Crystal	Symmetry	Case	Theory	Remark	Surface energy [J/m²]
MgIrZn2	I4/mmm	(100) surface plane, 7.6 Å thick film	DFT (r2SCAN)	-	1.55
NaGaAs	C2/m	(001) surface plane, 7.1 Å thick film	LAK	doubtful: it includes the strain energy of another functional's geometry	0.26